At the PET-OMat-S (machine-learned potential) level, C on the P site (CP) (3-fold site) in WNiP in P31m (1 out of 9) shows a ΔE_sub of 2.56 eV.

According to PET-OMat-S (machine-learned potential), Co substituting for Rh in ScRh2NiB in P4/mmm (1 in 12) has a ΔE_sub of 0.78 eV.

At the HSE06 level, Zn on the Ag site (ZnAg) in Ag3AsO4 (silver arsenate) in P-43n (1 out of 12) shows a ΔE_sub of -1.47 eV.

At the PBEsol level, Br on the S site (BrS) in YPd3S4 in Pm-3n (1 out of 16) shows a ΔE_sub of 0.84 eV.